We ran HSE06 on cubic lead tin titanium oxide (Pb<sub>2</sub>SnTiO<sub>6</sub>) (space group Fm-3m, No. 225) (+2.25% (001) biaxial strain, out-of-plane dimension fixed) and found that its calculated direct gap E<sub>g</sub>,dir is 3.470 eV. We ran PBEsol on tetragonal sodium uranium oxide (Na<sub>4</sub>UO<sub>5</sub>) (space group I4/m, No. 87) (uniaxial strain ∥ [001]: +2.25%) and found that its calculated direct gap E<sub>g</sub>,dir is 2.233 eV. When trigonal cadmium zinc telluride (CdZn<sub>2</sub>Te<sub>3</sub>) (space group P3m1, No. 156) is calculated with HSE06, the calculated direct gap E<sub>g</sub>,dir is 1.660 eV. Measurements on unstrained SiC (cubic, F-43m) find a smallest direct gap of 6.0 eV (300 K). We ran GFN1-xTB (tight binding) on 36H-SiC (space group P3m1) (+1.5% uniaxial strain along [0001]) and found that its calculated direct gap E<sub>g</sub>,dir is 2.923 eV.